Simulation summary

| crystal | space group | system | theory | remark | result |
|---|---|---|---|---|---|
| O interstitial (O_i) near the interface, o-HfO2(100) on a-SiO2 | - | 4.8 Å into the amorphous SiO2 from interface 1, bonded to 2 Si at charge 0, bonded to 2 Si at charge -2, Fermi level at the VBM of orthorhombic HfO2, against O2 molecules | HSE06 | one site in one model; the defect moves or rebonds away from this site; not checked against measurements | defect formation energy in charge state 0 1.88 eV |
| [Pt(CH2N5)2(H2O)2] (solvent: water) | - | square planar, singlet, ligand bound by 2 ring N; ligand, in any protonation state: 5-aminotetrazolate | ωB97M-V/SMD//B3LYP-D4 with no outer waters | - | E(HOMO) -8.812 eV; energy of the lowest unoccupied molecular orbital (which may be diffuse) 0.681 eV; continuum solvation free energy ΔG_solv -145.9 kJ mol⁻¹; dipole moment μ 15.60 D |
| layered hexagonal (held flat) AlN with Mg on 25% of the cation sites and Ta on 12.5% of the cation sites | - | clamped to the wurtzite phase's (0001) plane at -3% biaxial strain, one quasi-random Al30Mg12Ta6N48 cell | r²SCAN | not checked against measurements | total energy relative to the wurtzite-structure film 460.4 meV per formula unit |
| amorphous In-Zn oxide (In:Zn = 2:1) | - | O atom (bonded to 3 In and 1 Zn; 3.20 Å from the defect) at an O vacancy (charge 0; the missing O was bonded to 3 In and 1 Zn; nearest metals In at 1.7 Å, In at 2.2 Å, Zn at 2.3 Å, In at 2.7 Å and Zn at 3.4 Å) | r²SCAN | not checked against measurements; a learned potential made the glass; it may ionize in a larger cell; with the core hole its sign may differ | initial-state O 1s core-level binding energy shift relative to the O average in the defect-free film -0.51 eV; O 1s binding energy shift in the initial-state approximation, relative to the same atom without the defect 0.12 eV |
| m-HfO2(010) with TiN(001) top and bottom electrodes | - | Ti atom (bonded to 4 N at 2.02 to 2.10 Å and 1 O at 2.35 Å; 2.2 Å from the defect's centre; in the electrode's outer plane) at an N vacancy (in the electrode's outer plane) in a stack | PBEsol ΔSCF on r2SCAN geometries | atoms' shifts narrowly missed their lab check; one small model of the interface; the stack has a lower, rebuilt form | Ti 2p chemical shift relative to the same atom in the absence of the defect -0.28 eV; initial-state contribution to the Ti 2p core-level shift relative to the same atom without the defect -0.29 eV; final-state term of ΔE_B(Ti 2p) relative to the same atom in the defect-free model 0.01 eV |
| reaction Co(EtCp)2* + O* → Co(EtCp)* + cyclo[C(CH2CH3)(O)CHCHCHCH]* on Co(0001) | - | - | rev-vdW-DF2 | this method missed its lab check; the program warned about an electronic state; the path may rise further; only an estimate, as no saddle converged | ΔE‡ from the separately adsorbed reactants 1.70 eV |
| InGaZnO4 | P2/m | Tc on Ga's site, Ga and Zn ordered in rows, charge +1, spin 3/2, about Cs symmetry, nucleus: O with 1 Tc at 1.89 Å and 2 Zn at 2.02 Å, 1.89 Å from the atom with the most spin | HSE06 | - | smallest-magnitude principal value of the ¹⁷O hyperfine tensor -6.75 MHz; intermediate-magnitude principal value of the ¹⁷O hyperfine tensor 8.96 MHz; largest-magnitude principal value of the ¹⁷O hyperfine tensor -10.4 MHz; core-polarization contribution to the ¹⁷O isotropic hyperfine coupling constant 4.89 MHz |
| the reaction H2* → 2 H* on Al/Rh-terminated RhAl(110) precovered with 6.9 Cl per nm² | - | 1.01 nm² cell | RPBE//rev-vdW-DF2 | any barrier to entering the layer is left out | E_TS − E(gas-phase reactant) -0.06 eV |
| amorphous In-Zn oxide (In:Zn = 5:1) | - | O atom (neighbours Zn at 1.88 Å (which has 4 O), In at 2.02 Å (5 O), In at 2.08 Å (6 O); 3.49 Å from the defect) at an O vacancy (charge +2; the missing O was bonded to 4 In; nearest metals In at 2.3 Å, In at 2.7 Å, In at 2.7 Å, In at 2.9 Å and In at 3.5 Å) | HSE06 on r2SCAN geometries | such values missed their lab check; a learned potential made the glass; includes a lasting rearrangement of the glass | NQCC C_Q for ¹⁷O 6.28 MHz; asymmetry parameter of the nuclear quadrupole interaction 0.14 |
| zinc-blende SiGe | - | oxygen–gallium complex (O_i–Ga_Si), an ordered alloy, charge -1, Cs symmetry, atom: the defect's O, with 1 Si and 1 Ge as neighbours | r²SCAN | - | maximum eigenvalue of the atom's 3×3 on-site Hessian block (all other atoms frozen) 46.9 eV/Å²; on-site force constant along the intermediate principal axis (all other atoms fixed) 6.67 eV/Å²; lowest eigenvalue of the single-atom Hessian (all other atoms frozen) 1.21 eV/Å² |
| Ru (ruthenium) | P63/mmc, no. 194 | randomly placed S atoms on Ru sites, c = 6.2/100 per lattice site, no phonons, direction-averaged | r2SCAN + Kubo-Greenwood on PBEsol geometries | - | residual resistivity ρ_0 49.2 uOhm cm; residual resistivity per unit defect concentration 7.9 μΩ cm per % of sites |
| GaSb (gallium antimonide) | F-43m, no. 216 | recoiling Ga atom, coordination 4 Sb, 144-atom box, 0 K, recoil angle ≈3° to [111] and 3° to a PKA-to-neighbor bond vector, impact parameter b = 0.1 Å for Sb 2.6 Å ahead | r2SCAN molecular dynamics | not checked against measurements | stored energy of the relaxed damage for a recoil energy of 14.3 eV 4.07 eV |
| α-alumina | - | tungsten at an interstitial site (W_i), charge +2, spin 1, about S6 symmetry, nucleus: W with 6 O at 2.08 Å and 2 Al at 2.31 Å, part of the defect and with the most spin | PBEsol on HSE06 geometries | - | net unpaired spin inside the atomic Voronoi polyhedron 1.359 electrons |
| bixbyite In2O3 | Ia-3 | Mo on In's site next to a vacancy of In, charge +1, spin 1/2, on the In site with 6 O at a mean 2.18 Å and the In site with 6 O at a mean 2.19 Å, about C1 symmetry, nucleus: In with 6 O at 2.13 to 2.22 Å, 4.16 Å from the atom with the most spin | DD-PBE0 on HSE06 geometries | this charge is never the stable one | C_Q(¹¹⁵In) 166 MHz; net unpaired spin inside the atomic Voronoi polyhedron 0.000 electrons |
| orthorhombic (Pca2_1) ZrO2(001) ferroelectric capacitor with Ti-terminated TiN(111) electrodes at zero bias | - | 8 cation planes thick, rock-salt TiN strained to fit the film, abrupt single-domain model, polarization counted from cubic fluorite, with 1 O removed for each outermost cation at its top interface, at the top electrode | TASK on r2SCAN+rVV10 geometries | the same calculation in r2SCAN+rVV10 missed its lab check; a band edge is near the Fermi level in r2SCAN+rVV10, so carriers may spill into the film; electrons in the film probably pin an interface's barrier; includes any change in the interface's bonding | change in electron Schottky barrier height on polarization reversal (P away from minus toward the electrode) 1.38 eV |
| gas-phase ligand exchange Ni(EtCp)2 + Al(CH3)3 → Ni(EtCp)(CH3) + Al(EtCp)(CH3)2 | - | - | transition-state theory with Eckart tunneling on ωB97M-V//ωB97X-D3(BJ) | not checked against measurements | log10(k_∞/cm³ molecule⁻¹ s⁻¹) at 100 °C -23.6; log10(k_∞/cm³ molecule⁻¹ s⁻¹) at 200 °C -20.4; log10(k_∞/cm³ molecule⁻¹ s⁻¹) at 300 °C -19.1; log10(k_∞/cm³ molecule⁻¹ s⁻¹) at 400 °C -18.5 |
| hexagonal lanthanum oxide | - | nitrogen–nitrogen complex (N_O–N_O), charge -1, spin 1/2, on the O site with 6 La at a mean 2.73 Å and the O site with 4 La at a mean 2.39 Å, about Cs symmetry, nucleus: La with 2 N at 2.34 to 2.78 Å and 5 O at 2.37 to 2.83 Å, 2.78 Å from the atom with the most spin, mean of 2 alike | HSE06 | this charge is never the stable one; the isotropic part lacks core polarization | isotropic hyperfine constant a_iso of ¹³⁹La -3.39 MHz; b(¹³⁹La) (A∥ = a_iso + 2b) 9.51 MHz |
| inward F diffusion at Mo(111) | - | 1.9 F nm⁻², initial state: lowest-energy site ≤ 2.15 Å deep, final state: lowest-energy site 2.15–4.3 Å deep | BEEF-vdW on rescaled rev-vdW-DF2 geometries | not checked against measurements | zero-point-exclusive overall barrier height 0.68 eV |
| adsorbate-free W(110) surface | - | ordered monolayer of the carboxylic acid C12H25NO2 (R-COOH → RCOO* + ½ H2, R = 11-aminoundecyl), surface density 4.04 molecules per nm², 2 in each cell | r2SCAN+rVV10 on rev-vdW-DF2 geometries | not checked against measurements | work function of the bare surface 5.02 eV |
| clean (001)-oriented slab of monoclinic WO3 | - | etch step F2(g) → F (on 1 O) + F (on 1 W) (F2 breaking its F-F bond), 1.08 nm² supercell | RPBE//r2SCAN+rVV10 | not checked against measurements | E_ads of the reactant prior to reaction (more negative = stronger binding) 0.19 eV; ΔE from the separated reactants to the product -0.46 eV |
| amorphous In-Ga-Zn oxide (In:Ga:Zn = 5:1:6) | - | O atom (bonded to 3 In; 2.91 Å from the defect) at an O vacancy (charge +2; the missing O was bonded to 2 In and 2 Zn; nearest metals Zn at 2.1 Å, In at 2.2 Å, In at 2.6 Å, Zn at 2.8 Å and Zn at 3.1 Å) | r²SCAN | not checked against measurements; a learned potential made the glass; without the cell's charged background, about 0.2 eV higher per unit of positive charge; with the core hole its sign may differ | initial-state O 1s core-level binding energy shift relative to the O average in the defect-free film 0.16 eV; O 1s binding energy shift in the initial-state approximation, relative to the same atom without the defect 0.43 eV |
| bare iridium (111) substrate | - | band of the rock of CH3 bonded to Ir (2 modes per cell) at the reacting site after the step Pt(MeCp)Me3 → Pt(MeCp)Me2* + Me*, 1.0 nm² surface cell | r2SCAN+rVV10 | not checked against measurements; other bonds also changed, which the equation doesn't show; the product may have lower forms | I_IR per cell (E ⊥ surface) 0.3 km/mol |
| N(CH3)2 adsorbed on Si-terminated tetragonal MoSi2(112) precovered with 1.2 N(CH3)2 per nm² | - | supercell area of 1.65 nm² | rev-vdW-DF2 | this method missed its lab check on clean surfaces | formation energy E_f with respect to gaseous CH4, NH3 and H2 0.66 eV |
| O migration along the hcp Ti (10-12)[1-210] symmetric tilt GB | - | - | RPBE | the same calculation in r2SCAN missed its lab check; not relaxed in its magnetic state | energy barrier for interstitial oxygen migration parallel to [1-210] 1.27 eV; energy barrier for interstitial oxygen migration parallel to [10-1-1] 1.53 eV |
| gas-phase proton-transfer reaction Al(C2H5)Cl2 + HCl → AlCl3 + C2H6 | - | - | transition-state theory with Eckart tunneling on PW6B95-D3(BJ)//ωB97X-D3(BJ) | the same calculation in ωB97M-V missed its lab check on rates | log10(k_∞/cm³ molecule⁻¹ s⁻¹) at 100 °C -14.8; log10(k_∞/cm³ molecule⁻¹ s⁻¹) at 200 °C -14.5; log10(k_∞/cm³ molecule⁻¹ s⁻¹) at 300 °C -14.2; log10(k_∞/cm³ molecule⁻¹ s⁻¹) at 400 °C -14.1 |
| low-cristobalite SiO2(101) (single-silanol coverage: 4.9 nm⁻²) | - | band of the Si-O stretch of OH bonded to Si (mixed with the motion of the slab's own bonds; bend of OH bonded to Si; the 2nd highest in wavenumber of 3 such; 2 modes per cell) at the reacting site after the step O-H* + Si(nPr)(OMe)3 → O-Si(OMe)3* + C3H8, 1.6 nm² surface cell | rev-vdW-DF2 | the product may have lower forms | average bond length for the stretching mode 1.634 Å |
| monoclinic ZrO2 | P21/c | C on O's site next to Y on Zr's site, charge 0, at a 3-fold site of O, C1 symmetry | RPBE at r2SCAN's lattice | - | d(C–O) at the defect 1.445 Å |
| gas-phase proton-transfer reaction Ta(OH)Cl4 + H2O → Ta(OH)2Cl3 + HCl | - | - | ωB97M-V//ωB97X-D3(BJ) | - | κ_Eckart (highest TS, 100 °C) 1.2; κ_Eckart (highest TS, 200 °C) 1.1; κ_Eckart (highest TS, 300 °C) 1.1; κ_Eckart (highest TS, 400 °C) 1.1 |
| amorphous mixed oxide of indium, gallium and zinc in the atomic proportions 1:3:6 | - | nearest metal to an H on metal at an O vacancy holding two H (charge +2) | r2SCAN ΔSCF | not checked against measurements; a learned potential made the glass; without the cell's charged background, about 0.2 eV higher per unit of positive charge; some sites aren't minima in HSE06; some sites include a lasting rearrangement of the glass | mean shift in Ga 2p core-electron binding energy (ΔCEBE) across 6 sites where the atom is gallium, measured from that element's average in the defect-free film 0.40 eV; lowest shift in Ga 2p core-electron binding energy (ΔCEBE) among 6 gallium sites, measured from the gallium mean in the defect-free film 0.13 eV; highest Ga 2p core-level shift among 6 Ga sites, relative to the mean Ga 2p binding energy of the defect-free film 0.67 eV |
| surface reaction SiH2I2* → SiHI2* + H* over NiSi(111) (Ni/Si termination) at an iPr-amd coverage of 1.3 per nm² | - | 1.54 nm² cell, iPr-amd: N,N'-diisopropylacetamidinate | harmonic transition-state theory on optB88-vdW//rev-vdW-DF2 | the same calculation in rev-vdW-DF2 missed its lab check on clean surfaces' barriers | log10 of the reverse reaction rate per site in s⁻¹ at unit coverages and 300 °C 1.1 |
| V3Si (trivanadium silicide) | Pm-3n, no. 223 | randomly placed V atoms on Si sites, Si-site fraction 25%, overall site fraction 6.2/100, no phonons, direction-averaged | r2SCAN + Kubo-Greenwood on PBEsol geometries | may be somewhat high, as the method gives the perfect crystal a resistivity too | residual resistivity ρ_0 74.0 uOhm cm; residual resistivity per unit defect concentration 12 μΩ cm per % of sites |
| GaSb (F-43m) with Sn on 6.25% of the Ga sites (1.1×10²¹ cm⁻³) | - | periodic array of neutral dopants, at the undoped r2SCAN+rVV10 lattice, no spin-orbit coupling | TASK on r2SCAN geometries | not checked against measurements; the sampled k-points may miss some valleys | E_F relative to the CB edge 0.612 eV |